Computed values

Within DFT (r2SCAN), a neutral W vacancy in WCoP (Pnma) (W-rich) is found to have an unrelaxed formation energy E_f of 0.41 eV and a change in net magnetisation of 0.0 μ_B.